* IrSi (Pnma), Pd<sub>i</sub> diffusion, axes b < a < c: r2SCAN Bader charge of Pd (in the lowest state) -0.30 e, magnetic moment of Pd (in the lowest state) 0 μB, relaxation volume (in the lowest state) 20.3 Å³, shortest Pd-Si distance (in the lowest state) 2.44 Å, shortest Pd-Ir distance (in the lowest state) 2.78 Å
* excess Pd atom in non-crystalline TiB<sub>2</sub>, relaxed from the largest voids, mean over sites: r2SCAN (remark: a learned potential made the glass) Bader charge of Pd (at rest) -0.39 e, Bader volume of Pd (at rest) 16.1 Å³, magnetic moment of Pd (at rest) 0 μB, distance from Pd to its nearest atom (at rest) 2.16 Å
* VN (P-6m2), Pd<sub>i</sub> diffusion: r2SCAN Bader charge of Pd (at the transition state) -0.02 e, magnetic moment of Pd (at the transition state) 0 μB, relaxation volume (at the transition state) 24.5 Å³, shortest Pd-N distance (at the transition state) 1.84 Å, shortest Pd-V distance (at the transition state) 2.07 Å
* MoP (P-6m2), palladium replacing molybdenum (Pd<sub>Mo</sub>): r2SCAN Bader charge of Pd -0.02 e, magnetic moment of Pd 0 μB, relaxation volume 2.6 Å³, shortest Pd-P distance 2.49 Å, shortest Pd-Mo distance 3.18 Å
* TiC (Fm-3m), palladium diffusion by exchange with a vacancy, on C's site, paired with a vacancy of C: r2SCAN Bader charge of Pd (in the lowest state) -1.01 e, magnetic moment of Pd (in the lowest state) 0 μB, relaxation volume (in the lowest state) 15.3 Å³, shortest Pd-Ti distance (in the lowest state) 2.30 Å, shortest Pd-C distance (in the lowest state) 2.90 Å
* excess Pd atom in non-crystalline Ni<sub>55</sub>W<sub>45</sub>, relaxed from the largest voids, mean over sites: r2SCAN (remark: a learned potential made the glass) Bader charge of Pd (at rest) -0.60 e, Bader volume of Pd (at rest) 15.6 Å³, magnetic moment of Pd (at rest) 0 μB, distance from Pd to its nearest atom (at rest) 2.52 Å
* bare Pd(111), surface Pd atom (bonded to 9 Pd, and to 2 C of the adsorbate; 0.3 Å above the adsorbate-free surface's top heavy atom) beside intact adsorbed Ru(EtCp)2, coverage 0.95 per nm²: r2SCAN on r2SCAN+rVV10 geometries (remark: partly dissociated, with a bond stretched by over 18%) Bader charge of Pd (ground state) 0.09 e, Bader charge of Pd (with the core hole, counting its charge) 0.26 e
* Mo<sub>3</sub>Si (Pm-3n), interstitial palladium (Pd<sub>i</sub>): r2SCAN Bader charge of Pd -1.62 e, magnetic moment of Pd 0 μB, relaxation volume 23.1 Å³, shortest Pd-Si distance 2.11 Å, shortest Pd-Mo distance 2.48 Å